{"formula": "amorphous Ga-Zn-O with Ga:Zn = 5:1", "case": "Ga atom (neighbours O at 1.90, 1.92, 1.95, 1.96 and 2.09 Å; nearest metal Ga at 2.80 Å; 2.12 Å from the defect) at an O vacancy (charge +1; the missing O was bonded to 3 Ga and 1 Zn; nearest metals Ga at 1.7 Å, Ga at 2.1 Å, Ga at 2.1 Å, Zn at 2.7 Å and Ga at 3.5 Å)", "xc": "r2SCAN", "remark": "a learned potential made the glass; this form is never the stable one in HSE06", "s contribution to the local spin moment in the PAW sphere [electrons]": 0.002, "p-orbital spin population in the atom's PAW sphere [electrons]": 0.005, "d contribution to the atomic spin moment inside the PAW sphere [electrons]": 0.005}
{"formula": "a Si dangling bond (backed by two Ge and one O) near the interface of HfO2/SiO2 on Si0.75Ge0.25(001) strained to Si", "case": "0.4 Å into the Si0.75Ge0.25 from interface 4, the lower (001) face of Si0.75Ge0.25 against SiO2, total charge 0, reaction: among the atoms of Si-Cl + H2O, a step that breaks Si-Cl and forms Si-O, Hf-Cl and Cl-H", "xc": "r2SCAN", "remark": "one path at one site in one model; a more direct path may be much lower; not checked against measurements", "transition-state energy relative to the isolated neutral passivated site and gas-phase H2O [eV]": 0.54}
{"formula": "zirconium mononitride (ZrN)", "sg": "Fm-3m", "case": "Ag_i center", "xc": "RPBE on r2SCAN geometries", "remark": "not checked against measurements; it pushes an atom of N off its site", "dissolution energy of Ag, referenced to bulk Ag [eV]": 9.91}
{"formula": "wurtzite GaN:Sc with 16.7% cation substitution and Sc columns running along the c axis", "case": "stress-free, Ga40Sc8N48 cell, lowest unconstrained path found for polarization reversal in 48 formula units", "xc": "r2SCAN", "remark": "not checked against measurements", "ferroelectric switching barrier [meV per formula unit]": 96.0}
{"formula": "the gas-phase dissociative ionization e⁻ + InPhCl2 → InPhCl⁺ + Cl + 2 e⁻", "xc": "ωB97M-V//ωB97X-D3(BJ)", "remark": "not checked against measurements", "thermodynamic threshold energy at 0 K [eV]": 10.77}
{"formula": "rock salt Ga0.75Sc0.25N with O on 12.5% of the anion sites and compensating vacancies on 4.17% of the cation sites", "case": "stress-free, one quasi-random Ga34Sc12N42O6 cell", "xc": "LDA", "remark": "the same calculation in r2SCAN+rVV10 missed its lab check", "relative energy with respect to the wurtzite phase [meV per formula unit]": 356.4}
{"formula": "gas-phase dissociative ionization e⁻ + Zr(OMe) → Zr⁺ + OCH3 + 2 e⁻", "xc": "r2SCAN-D4//ωB97X-D3(BJ)", "remark": "not checked against measurements; an atom's spin-orbit lowering may be too small", "thermodynamic threshold energy at 0 K [eV]": 11.05}
{"formula": "BHI2/Cu(111)", "xc": "rev-vdW-DF2", "remark": "some starts fell apart, so it may be short-lived", "adsorption zero-point energy difference, adsorbed minus free state [eV]": 0.01, "net atoms-in-molecules (AIM) charge of the adsorbate [e]": 0.10, "ΔWF on adsorption, 0.9 nm² per adsorbate [eV]": -0.84, "highest harmonic vibrational frequency of the adsorbate [cm^-1]": 2631}
{"formula": "CH3OH* → CH2OH* + H* on Rh(111) precovered with 6.0 Cl/nm²", "case": "1.01 nm² cell", "xc": "RPBE//rev-vdW-DF2", "remark": "not checked against measurements", "reaction energy at infinite separation of the adsorbed species [eV]": 0.44}
{"formula": "single Ir adatom at a B-type step on Ir(111) with 50% Ti in the edge row, at every other site", "xc": "transition-state theory on PBEsol with r2SCAN+rVV10's prefactor", "remark": "the same calculation in r2SCAN+rVV10 missed its lab check on barriers; the adatom is metastable, as it's lower once it enters or rearranges the surface; the added element's arrangement is assumed", "terrace site-to-site jump frequency per path at 25 °C [s⁻¹]": 220000, "terrace site-to-site jump frequency per path at 100 °C [s⁻¹]": 5.9e+06, "terrace site-to-site jump frequency per path at 250 °C [s⁻¹]": 2.4e+08, "terrace site-to-site jump frequency per path at 400 °C [s⁻¹]": 1.9e+09}
{"formula": "bimolecular surface reaction of CoCl2 and BH2 adsorbates to CoCl and BH2Cl adsorbates on the (0001) face of cobalt", "xc": "rev-vdW-DF2", "remark": "the saddle is only one stage's, and another may be higher; DFT didn't follow the whole path", "transition-state Co–Cl bond length for the bond being broken [Å]": 3.00, "Cl-B bond length in the transition state (forming bond) [Å]": 1.87, "ν‡ (magnitude of the imaginary frequency, fixed slab) [cm^-1]": 34, "q_Bader(ads) at the TS [e]": -0.63, "ZPE(TS) − ZPE(reactant state) [eV]": 0.03}
{"formula": "clean (0001)-oriented α-Al2O3 surface", "case": "intact adsorbed hexafluoroacetylacetone (enol), coverage 0.73 per nm²", "xc": "r2SCAN on r2SCAN+rVV10 geometries", "remark": "at best metastable, as a reacted form is lower; a bond of the surface opens", "adsorption-induced vacuum level shift ΔE_vac (relative to the surface without adsorbate) [eV]": 0.01}
{"formula": "the gas-phase reaction Ru(allyl)2(CO)2 + NH3 → Ru(allyl)(NH2)(CO)2 + propene", "xc": "PBE0-D3(BJ)", "remark": "not checked against measurements; the saddle lies below the separated products; the barrier from the reactants' complex may be much higher", "Δ‡H (one step, 298 K, from separated reactants) [kJ mol⁻¹]": 59.5, "single-step activation entropy from isolated reactants at T = 298 K, p = 1 bar [J/(mol K)]": -155}
{"formula": "pristine AlN(10-10)", "case": "ordered monolayer of the thiol C8H18S (R-SH → RS* + H*, R = octyl, H* on a surface anion), 2.59 molecules per nm², 2 per cell", "xc": "rev-vdW-DF2", "remark": "this kind of calculation missed its lab check; such changes were mostly too negative", "ΔΦ (vacuum level shift, no band bending) [eV]": -0.72}
{"formula": "the gas-phase dissociation BMe(NH2) → BMe + NH2", "xc": "r2SCAN-D4//ωB97X-D3(BJ)", "remark": "not checked against measurements", "ΔE_diss(0 K) [eV]": 4.84}
{"formula": "gas-phase dissociation GeMe2Br2 → GeMe2Br + Br", "xc": "CCSD(T)//ωB97X-D3(BJ)", "remark": "not checked against measurements", "ΔE_diss(0 K) [eV]": 3.64}